{"compound": "ZrCuGeSi", "space_group": "P4/nmm", "method": "r2SCAN meta-GGA", "shear modulus [GPa]": 86, "elastic modulus (E) [GPa]": 212}
{"compound": "rhombohedral RbLaSe₂(101̄1)/trigonal SrMg₂As₂(101̄1) interface, fit 2", "method": "r2SCAN+rVV10 with HSE06 band edges", "valence band lineup (RbLaSe₂ measured from SrMg₂As₂) [eV]": -1.10, "conduction band lineup (RbLaSe₂ measured from SrMg₂As₂) [eV]": -0.0895}
{"compound": "fcc Ag(100)/tetragonal LaOF(001)", "method": "r2SCAN+rVV10", "remark": "this method failed a lab check: work of separation", "ideal work of separation [J/m2]": 0.546}
{"compound": "TiN(110)–single-layer InSe interface", "method": "r2SCAN+rVV10", "remark": "the sheet didn't stay whole", "ideal work of separation (unrelaxed) [J/m2]": 2.22, "vertical distance between the monolayer and the surface [Å]": 2.42, "contact work function [eV]": 3.07, "E_vac(with sheet) − E_vac(without sheet) [eV]": 1.72}
{"compound": "bcc Ta(110)/cubic InSb(110)", "method": "r2SCAN+rVV10", "minimum atom–atom distance between film and substrate [Å]": 2.79, "interface dipole [eV]": 0.971}
{"compound": "P4/mmm MnAl(001) on C2/m Al2O3(100)", "method": "r2SCAN+rVV10 with HSE06 band edges", "remark": "this method failed a lab check: a barrier's change between two metals on one substrate", "electron barrier height [eV]": 1.45, "hole barrier height [eV]": 5.19}
{"compound": "cubic YSe(100)/cubic InSb(100)", "method": "r2SCAN+rVV10 with HSE06 band edges", "remark": "this method failed a lab check: a barrier's change between two metals on one substrate", "electron barrier height [eV]": -0.104, "hole barrier height [eV]": 0.192}
{"compound": "tetragonal SrS₂(112)/hexagonal SrCuAs(101̄2) interface", "method": "r2SCAN+rVV10 with HSE06 band edges", "valence band lineup (SrS₂ measured from SrCuAs) [eV]": -1.67, "conduction band lineup (SrS₂ measured from SrCuAs) [eV]": 0.178}